Calculated properties

crystal  space group  case  theory  remark  result
monoclinic HfO$_2$  -  Ta–In defect pair (Ta$_{Hf}$–In$_{Hf}$), most favourable atomic arrangement for each defect charge  HSEsol  not checked against measurements  charge-state +1 relaxation volume, Fermi level pinned to the valence band edge -1.0 Å^3; charge-state +1 relaxation volume, Fermi level pinned to the conduction band edge 0.9 Å^3
4H-SiC  -  S–P defect pair (S$_{C}$–P$_{Si}$), most favourable atomic arrangement for each defect charge  r2SCAN  not checked against measurements  charge-state +1 relaxation volume, Fermi level pinned to the valence band edge 10.0 Å^3; charge-state +1 relaxation volume, Fermi level pinned to the conduction band edge 10.3 Å^3; ∂E^f/∂ε$_{biax}$, (001) plane, tensile ε > 0, q = +1, E$_F$ = VBM -325 meV/%; lowest slope of formation energy vs. tensile strain among defect orientations, uniaxial stress along [100], charge +1, Fermi level at the valence band maximum -156 meV/%; max ∂E$_{form}$/∂ε for [100] uniaxial stress, tension positive, maximum taken over orientations, charge state q = +1, ε$_F$ = VBM -79 meV/%
GaAs  -  vacancy–Se defect pair (V$_{Ga}$–Se$_{As}$), most favourable atomic arrangement for each defect charge  r2SCAN  the spin is unsure  relaxation volume ΔV$_{rel}$ of the 0 charge state -11.0 Å^3; biaxial strain coefficient of the formation energy, (001) plane, tensile strain positive, charge state q = 0 57 meV/%; minimum ∂E$_{form}$/∂ε over orientations, uniaxial tension along [110] with lateral relaxation, charge state 0 3 meV/%; rate of change of the formation energy with uniaxial-stress tensile strain along [110], q = 0, highest value over orientations 53 meV/%
HfZrO4  Pc  Sr on Hf's site next to interstitial H, an ordered alloy, in its lowest form at each charge  r2SCAN  not checked against measurements  charge-state -1 relaxation volume, Fermi level pinned to the valence band edge 15.0 Å^3; charge-state -1 relaxation volume, Fermi level pinned to the conduction band edge 12.9 Å^3; ∂E^f/∂ε$_{biax}$, (001) plane, tensile ε > 0, q = -1, E$_F$ = VBM -255 meV/%; dE^f/dε under [100] uniaxial tension, charge state -1, E$_F$ = E$_V$ -57 meV/%